Calculated properties

an isolated pair of neutral Re atoms, lowest electronic state found | scalar-relativistic r2SCAN | splitting between the two lowest-energy electron configurations found (R = 1.6 Å) 0.13 eV | splitting between the two lowest-energy electron configurations found (R = 1.8 Å) 0.14 eV | splitting between the two lowest-energy electron configurations found (R = 2 Å) 0.12 eV
an isolated pair of neutral C and Sn atoms, lowest electronic state found | scalar-relativistic r2SCAN | splitting between the two lowest-energy electron configurations found (R = 1.5 Å) 0.54 eV | splitting between the two lowest-energy electron configurations found (R = 1.6 Å) 0.07 eV | splitting between the two lowest-energy electron configurations found (R = 1.8 Å) 0.93 eV
Ga + Kr system (two neutral atoms in free space), best candidate found for the electronic ground state | scalar-relativistic r2SCAN | splitting between the two lowest-energy electron configurations found (R = 2.8 Å) 0.83 eV | splitting between the two lowest-energy electron configurations found (R = 3 Å) 0.57 eV | splitting between the two lowest-energy electron configurations found (R = 3.25 Å) 0.35 eV
C + In system (two neutral atoms in free space), best candidate found for the electronic ground state | scalar-relativistic r2SCAN | splitting between the two lowest-energy electron configurations found (R = 0.15 Å) 0.13 eV | splitting between the two lowest-energy electron configurations found (R = 0.2 Å) 0.95 eV | splitting between the two lowest-energy electron configurations found (R = 0.25 Å) 0.25 eV | splitting between the two lowest-energy electron configurations found (R = 0.3 Å) 0.47 eV | splitting between the two lowest-energy electron configurations found (R = 0.35 Å) 0.93 eV | splitting between the two lowest-energy electron configurations found (R = 0.4 Å) 0.95 eV
isolated neutral W–W diatomic system, best candidate found for the electronic ground state | scalar-relativistic r2SCAN | splitting between the two lowest-energy electron configurations found (R = 1.6 Å) 0.84 eV | splitting between the two lowest-energy electron configurations found (R = 2 Å) 0.54 eV
an isolated pair of neutral H and P atoms, lowest electronic state found | scalar-relativistic r2SCAN | splitting between the two lowest-energy electron configurations found (R = 0.05 Å) 0.50 eV | splitting between the two lowest-energy electron configurations found (R = 0.07 Å) 0.74 eV | splitting between the two lowest-energy electron configurations found (R = 0.1 Å) 0.94 eV | splitting between the two lowest-energy electron configurations found (R = 0.125 Å) 0.96 eV | splitting between the two lowest-energy electron configurations found (R = 0.15 Å) 0.92 eV | splitting between the two lowest-energy electron configurations found (R = 0.2 Å) 0.82 eV
Sr + Mo system (two neutral atoms in free space), best candidate found for the electronic ground state | scalar-relativistic r2SCAN | splitting between the two lowest-energy electron configurations found (R = 1.5 Å) 0.45 eV | splitting between the two lowest-energy electron configurations found (R = 1.6 Å) 0.70 eV | splitting between the two lowest-energy electron configurations found (R = 1.8 Å) 0.73 eV | splitting between the two lowest-energy electron configurations found (R = 2 Å) 0.07 eV | splitting between the two lowest-energy electron configurations found (R = 2.2 Å) 0.40 eV | splitting between the two lowest-energy electron configurations found (R = 2.4 Å) 0.37 eV
Co + Zr system (two neutral atoms in free space), best candidate found for the electronic ground state | scalar-relativistic r2SCAN | splitting between the two lowest-energy electron configurations found (R = 0.45 Å) 0.70 eV | splitting between the two lowest-energy electron configurations found (R = 0.5 Å) 0.78 eV | splitting between the two lowest-energy electron configurations found (R = 0.6 Å) 0.20 eV | splitting between the two lowest-energy electron configurations found (R = 0.7 Å) 0.35 eV | splitting between the two lowest-energy electron configurations found (R = 0.8 Å) 0.34 eV | splitting between the two lowest-energy electron configurations found (R = 0.9 Å) 0.37 eV